{"formula": "clean (010)-oriented β-Ga2O3 slab", "case": "reaction Ga* + HfCl4(g) → [1 Hf in Ga's place, with 1 Cl adsorbed]* + GaCl3(g) at a top Ga atom (originally bonded to 3 O), 1.37 nm² cell", "xc": "RPBE//r2SCAN+rVV10", "remark": "not checked against measurements; the surface is metastable, as it has a lower form", "conversion energy ΔE_conv [eV]": -2.26}
{"formula": "bare amorphous Al2O3", "case": "reaction Al* + BCl3(g) → [1 B in Al's place]* + AlCl3(g) at a top Al atom (originally bonded to 3 O), 1.11 nm² cell", "xc": "rev-vdW-DF2//r2SCAN+rVV10", "remark": "not checked against measurements; one patch of a glass that a learned potential made", "conversion energy ΔE_conv [eV]": -1.37}
{"formula": "clean a-HfO2", "case": "reaction Hf* + SiCl4(g) → [1 Si in Hf's place]* + HfCl4(g) at a top Hf atom (originally bonded to 5 O), 1.19 nm² cell", "xc": "RPBE//r2SCAN+rVV10", "remark": "not checked against measurements; one patch of a glass that a learned potential made", "conversion energy ΔE_conv [eV]": -0.45}
{"formula": "In2O3 (bixbyite), (111) surface, no adsorbates", "case": "reaction In* + BF3(g) → [1 B in In's place]* + InF3(g) at a top In atom (originally bonded to 5 O), 1.78 nm² cell", "xc": "RPBE//r2SCAN+rVV10", "remark": "not checked against measurements", "conversion energy ΔE_conv [eV]": 3.01}
{"formula": "Y2O3 (bixbyite), (111) surface, no adsorbates", "case": "reaction Y* + MoF6(g) → [1 Mo in Y's place, with 3 F adsorbed]* + YF3(g) at a top Y atom (originally bonded to 5 O), 1.94 nm² cell", "xc": "ωB97M-V//r2SCAN+rVV10", "remark": "not checked against measurements", "conversion energy ΔE_conv [eV]": -5.75}
{"formula": "MgO(100) at zero adsorbate coverage", "case": "reaction Mg* + B(CH3)3(g) → [1 B in Mg's place, with 1 CH3 adsorbed]* + Mg(CH3)2(g) at a top Mg atom (originally bonded to 5 O), 1.41 nm² cell", "xc": "RPBE//r2SCAN+rVV10", "remark": "not checked against measurements", "conversion energy ΔE_conv [eV]": 3.95}
{"formula": "NiO(100) at zero adsorbate coverage", "case": "reaction Ni* + TiCl4(g) → [1 Ti in Ni's place, with 2 Cl adsorbed]* + NiCl2(g) at a top Ni atom (originally bonded to 5 O), 1.38 nm² cell", "xc": "RPBE//r2SCAN+rVV10", "remark": "not checked against measurements", "conversion energy ΔE_conv [eV]": -0.58}
{"formula": "adsorbate-free hexagonal La2O3(0001) surface", "case": "reaction La* + B(CH3)3(g) → [1 B in La's place]* + La(CH3)3(g) at a top La atom (originally bonded to 6 O), 1.20 nm² cell", "xc": "r2SCAN+rVV10", "remark": "not checked against measurements", "conversion energy ΔE_conv [eV]": 5.57}
{"formula": "amorphous SiO2 at a free-OH density of 1.4 nm⁻²", "case": "reaction Si* + TaCl5(g) → [1 Ta in Si's place, with 1 Cl adsorbed]* + SiCl4(g) at a top Si atom (originally bonded to 4 O), 1.45 nm² cell", "xc": "ωB97M-V//r2SCAN+rVV10", "remark": "not checked against measurements; one patch of a glass that a learned potential made; the site is in a strained three-membered ring; the surface is metastable, as it has a lower form", "conversion energy ΔE_conv [eV]": -0.35}
{"formula": "clean (10-10) facet of wurtzite-structure ZnO", "case": "reaction Zn* + WCl6(g) → [1 W in Zn's place, with 4 Cl adsorbed]* + ZnCl2(g) at a top Zn atom (originally bonded to 3 O), 1.34 nm² cell", "xc": "rev-vdW-DF2//r2SCAN+rVV10", "remark": "not checked against measurements; a state may be metastable", "conversion energy ΔE_conv [eV]": -5.30}
{"formula": "bare bixbyite Sc2O3(111)", "case": "reaction Sc* + SiCl4(g) → [1 Si in Sc's place, with 1 Cl adsorbed]* + ScCl3(g) at a top Sc atom (originally bonded to 5 O), 1.67 nm² cell", "xc": "RPBE//r2SCAN+rVV10", "remark": "not checked against measurements", "conversion energy ΔE_conv [eV]": -0.86}
{"formula": "α-Fe2O3 (01-12), clean surface", "case": "reaction Fe* + AlCl3(g) → [1 Al in Fe's place]* + FeCl3(g) at a top Fe atom (originally bonded to 5 O), 1.35 nm² cell", "xc": "r2SCAN+rVV10", "remark": "not checked against measurements", "conversion energy ΔE_conv [eV]": -0.48}